Calculations on TiNb5Mo6(001) [Immm] (20.3 Å thick film) with HSE06 (remark: doubtful: it includes the strain energy of another functional's geometry) yield a surface energy γ of 2.78 J/m².
Calculations on SrBeAsH(11-20) [P3m1] (9.9 Å thick film) with r²SCAN yield a surface energy γ of 0.82 J/m².
With PBEsol, we obtain for cadmium telluride(010) [Pbca] (13.8 Å thick film) a surface energy γ of 0.18 J/m².
Calculations on the (010) surface of Pd2Ni3GeSi3 [Amm2] (16.1 Å film) with PBEsol yield a surface energy γ of 1.79 J/m².
With r2SCAN+D3(BJ)-ATM, we obtain for PtCuAl4(100) [C2/m] (13.4 Å thick film) a surface energy γ of 1.55 J/m².
With HISS, we obtain for the (110) surface of PdCuZnAl [P4mm] (12.9 Å film) (remark: doubtful: it includes the strain energy of another functional's geometry) a surface energy γ of 1.29 J/m².
With r²SCAN, we obtain for RuIr2Si2(10-11) [P-3m1] (11.4 Å thick film) a surface energy γ of 2.16 J/m².
With HISS, we obtain for SrLa5Au6(010) [Cmmm] (7.9 Å thick film) (remark: doubtful: it includes the strain energy of another functional's geometry) a surface energy γ of 0.82 J/m².
With r²SCAN, we obtain for Sr2Ca6Ir(111) [Fm-3m] (13.0 Å thick film) a surface energy γ of 0.39 J/m².
Calculations on the (100) surface of Mg2CdZn2Se5 [I-4m2] (8.2 Å film) with r2SCAN+D4 yield a surface energy γ of 0.53 J/m².
With LDA, we obtain for ScAl2Si2(0001) [P-3m1] (18.5 Å thick film) a surface energy γ of 1.13 J/m².
With r²SCAN, we obtain for Ta4Ru5Zn(110) [P4/mmm] (6.7 Å thick film) a surface energy γ of 2.34 J/m².